Cr1 O6 Ru1 Sr2 in Cmc21, No. 36 by r2SCAN → max. atomic moment 2.03 μB, μ_0M_s 0.00 T
CoAlB3O7(OH) in P-43m by r2SCAN → elastic shear modulus 170 GPa, modulus of elasticity 417 GPa
Rb3 Si1 Te3 (11-1) in C2/m, No. 12 by r2SCAN → surface energy per unit area 0.26 J m-2
Ge1 Ru1 in Pm-3m, No. 221 by r2SCAN → atomic volume 13.6 A^3/atom
Ge3 N6 W1 in P3m1, No. 156 by r2SCAN → atomic volume 11.8 A^3/atom
CoPd8Se8 in P-4 by r2SCAN → ρ 7.66 g/cm3, E_coh per atom 3.70 eV per atom, electronic density of states at the Fermi level N(EF) 0.287 per eV per atom
Cu1 Fe1 O5 Rh2 in P63/mmc, No. 194 by r2SCAN+U → magnetization M 0.00 Bohr magnetons per atom
Ag4 Ca3 Si3 in Cmc21, No. 36 by r2SCAN → ρ 4.87 g/cm3, energy above the convex hull of competing phases 35 meV per atom, E_coh per atom 3.54 eV per atom, electronic density of states at the Fermi level N(EF) 0.27 per eV per atom
B4 Be1 C4 Mg1 in Cm, No. 8 by a learned potential, on a structure that the potential relaxed and DFT didn't → MLIP-relaxed volume (no DFT relaxation) 8.57 A^3/atom, MLFF formation energy E_form of the MLFF-optimised structure without DFT re-optimisation -0.174 eV per atom, ML-potential decomposition energy (negative if stable, structure relaxed by the potential and not by DFT) 35 meV per atom
Cu1 Fe2 S4 in R3m, No. 160 by r2SCAN → elastic shear modulus 53 GPa, modulus of elasticity 137 GPa
Ge1 Mn1 (11-22) in P63/mmc, No. 194 by r2SCAN → surface energy per unit area 1.29 J m-2
NaCl-type GdN (100) by r2SCAN → surface energy per unit area 1.01 J m-2